Ba₃LaO₁₂Ti₄ in P4/mmm, neutral Ba vacancy (site 2 of 3), 40-atom cell
functional: DFT-PBEsol
average outward movement of the atoms coordinating the defect site: 0.035 Å
maximum host-atom displacement: 0.214 Å

C₃SiTa₃Ti in Cm, neutral Ti on the Ta site (site 3 of 3), 24-atom cell
functional: DFT-PBEsol
average outward movement of the atoms coordinating the defect site: -0.008 Å
maximum host-atom displacement: 0.024 Å

BiSb₃Y₄ in Pm3̄m, neutral Sb on the Bi site, 32-atom cell
functional: DFT-r2SCAN
average outward movement of the atoms coordinating the defect site: -0.026 Å
maximum host-atom displacement: 0.026 Å

FeMn₂Sn in F4̄3m, neutral Fe on the Mn site (next to 4 Fe and 4 Mn), 32-atom cell
functional: DFT-PBEsol
remark: doubtful
average outward movement of the atoms coordinating the defect site: -0.019 Å
maximum host-atom displacement: 0.037 Å

Ag₄Cu₃ in R3m, neutral Cu vacancy (site 1 of 3), 28-atom cell
functional: DFT-r2SCAN
average outward movement of the atoms coordinating the defect site: -0.018 Å
maximum host-atom displacement: 0.042 Å

AlAs₃Ga₂ in I4̄m2, neutral As on the Ga site, 30-atom cell
functional: DFT-r2SCAN
average outward movement of the atoms coordinating the defect site: 0.143 Å
maximum host-atom displacement: 0.162 Å

Ir₂Mg₂Si in P4/mbm, neutral Mg vacancy, 40-atom cell
functional: DFT-r2SCAN
average outward movement of the atoms coordinating the defect site: -0.025 Å
maximum host-atom displacement: 0.227 Å

Au₄CuInSn₆ in P1, neutral Sn vacancy (next to 3 Au and 1 Cu), 24-atom cell
functional: DFT-r2SCAN
average outward movement of the atoms coordinating the defect site: -0.058 Å
maximum host-atom displacement: 2.990 Å

Cu2Te in C2/m, neutral Cu vacancy (9-fold site), 24-atom cell
functional: r²SCAN+D3(BJ)
average outward movement of the atoms coordinating the defect site: -0.059 Å
maximum host-atom displacement: 0.178 Å

Br₄Mo in C2/m, neutral Mo vacancy, 30-atom cell
functional: r²SCAN+rVV10
remark: doubtful: the cell, or its vacuum, may be too small for this result
average outward movement of the atoms coordinating the defect site: 0.169 Å
maximum host-atom displacement: 0.744 Å

Ga3Al3N4P2 in P-4m2, neutral Al-on-P antisite, 48-atom cell
functional: DFT-r2SCAN
average outward movement of the atoms coordinating the defect site: 0.128 Å
maximum host-atom displacement: 0.227 Å

Ge₆Hf₂Ta in C222, neutral Ge vacancy (next to 5 Ge, 4 Hf and 1 Ta), 36-atom cell
functional: DFT-r2SCAN
average outward movement of the atoms coordinating the defect site: -0.021 Å
maximum host-atom displacement: 0.261 Å

MgPbSe₂ in P1̄, neutral Se vacancy (next to 3 Mg and 3 Pb), 32-atom cell
functional: DFT-r2SCAN
average outward movement of the atoms coordinating the defect site: 0.035 Å
maximum host-atom displacement: 0.362 Å

B₅H₃O₁₁Sr₂ in C2, neutral H vacancy (2-fold site), 42-atom cell
functional: DFT-HSE06
average outward movement of the atoms coordinating the defect site: 0.050 Å
maximum host-atom displacement: 2.053 Å

Ir₂Yb in Fd3̄m, neutral Ir on the Yb site, 24-atom cell
functional: DFT-r2SCAN
average outward movement of the atoms coordinating the defect site: -0.078 Å
maximum host-atom displacement: 0.199 Å

ScVF6 in Fm-3m, neutral V-on-Sc antisite, 32-atom cell
functional: DFT-r2SCAN
average outward movement of the atoms coordinating the defect site: -0.014 Å
maximum host-atom displacement: 0.014 Å